Simulation summary

CaFCl (P4/nmm), under biaxial strain of +0.75% in the (001) plane by LDA -> energy relative to the unstrained cell 0.516 meV/atom, mean in-plane stress, positive in tension 0.705 GPa
DyMn4P2 (P42/mnm) by PBE -> volume 13.0 Å³/atom